First-principles data

At the B3LYP-D4/C-PCM with 12 explicit outer waters level, aqueous [Zr(C4H3O6)(OH)2(H2O)2]⁻ (pentagonal bipyramidal, singlet, ligand bound by 1 alcohol O, 1 alcohol OH and 1 carboxyl O, protonated at coordinated alcohol O; ligand, in any protonation state: L-tartrate) shows an average bond distance between Zr and the ligand's alcohol O of 2.098 Å, a dav(Zr–O_carboxyl) of 2.211 Å, a mean d(Zr–OH, alcohol) of 2.384 Å, an average zirconium–hydroxide bond distance of 2.056 Å, a d_avg(Zr–OH₂) of 2.276 Å and a number of solute–outer water hydrogen bonds with the solute as donor of 4.